Calculated properties

Compound  Symmetry  Theory  Result
K2Na2Eu4Nb2O13  C2/c  r2SCAN  principal EFG component Vzz at the K site 1.37 ×10²¹ V/m²; (Vxx − Vyy)/Vzz at the K site 0.67; abs(CQ) for K 1.99 MHz; highest K NQR frequency 1.07 MHz; principal EFG component Vzz at the Na site 0.72 ×10²¹ V/m²; (Vxx − Vyy)/Vzz at the Na site 0.23
Mn2As  Pnma  r2SCAN  principal EFG component Vzz at the As site 5.32 ×10²¹ V/m²; (Vxx − Vyy)/Vzz at the As site 0.37; abs(CQ) for As 40.0 MHz; highest As NQR frequency 20.5 MHz
Ba2Cu  C2/m  r2SCAN+rVV10  principal EFG component Vzz at the Cu site -4.50 ×10²¹ V/m²; (Vxx − Vyy)/Vzz at the Cu site 0.85; abs(CQ) for Cu 23.9 MHz; highest Cu NQR frequency 13.3 MHz
BiCoRuO6  P312  r2SCAN+U  principal EFG component Vzz at the O site -7.74 ×10²¹ V/m²; (Vxx − Vyy)/Vzz at the O site 0.54; abs(CQ) for O 4.79 MHz; highest O NQR frequency 1.37 MHz
C8H9NO3  P21  r2SCAN+rVV10  principal EFG component Vzz at the N site -7.06 ×10²¹ V/m²; (Vxx − Vyy)/Vzz at the N site 0.23; abs(CQ) for N 3.49 MHz; highest N NQR frequency 2.82 MHz
La5Ag2Al  I4/mcm  r2SCAN  principal EFG component Vzz at the Ag site -6.27 ×10²¹ V/m²; (Vxx − Vyy)/Vzz at the Ag site 0.23; principal EFG component Vzz at the Al site 0.02 ×10²¹ V/m²
TlCeNiSe3  P21/m  r2SCAN+rVV10  principal EFG component Vzz at the Tl site 3.91 ×10²¹ V/m²; (Vxx − Vyy)/Vzz at the Tl site 0.59; principal EFG component Vzz at the Ni site 8.64 ×10²¹ V/m²; (Vxx − Vyy)/Vzz at the Ni site 0.08; abs(CQ) for Ni 33.9 MHz; highest Ni NQR frequency 16.9 MHz
Ca7As3N2  Cmmm  r2SCAN+rVV10  principal EFG component Vzz at the N site -1.21 ×10²¹ V/m²; (Vxx − Vyy)/Vzz at the N site 0.50; abs(CQ) for N 0.596 MHz; highest N NQR frequency 0.521 MHz
C13H8BrNO3S  P-1  r2SCAN+rVV10  principal EFG component Vzz at the N site -2.46 ×10²¹ V/m²; (Vxx − Vyy)/Vzz at the N site 0.12; abs(CQ) for N 1.21 MHz; highest N NQR frequency 0.946 MHz; principal EFG component Vzz at the S site 15.8 ×10²¹ V/m²; (Vxx − Vyy)/Vzz at the S site 0.53
LaAgAuAl2  I-4m2  r2SCAN  principal EFG component Vzz at the Al site 0.41 ×10²¹ V/m²; (Vxx − Vyy)/Vzz at the Al site 0.99; abs(CQ) for Al 1.44 MHz; highest Al NQR frequency 0.381 MHz
Sc4MgC2Te  P-6m2  r2SCAN  principal EFG component Vzz at the Te site 1.82 ×10²¹ V/m²; (Vxx − Vyy)/Vzz at the Te site 0.00
CsCeBr4  Cmcm  r2SCAN+U  principal EFG component Vzz at the Cs site 4.68 ×10²¹ V/m²; (Vxx − Vyy)/Vzz at the Cs site 0.76; abs(CQ) for Cs 0.388 MHz; highest Cs NQR frequency 0.078 MHz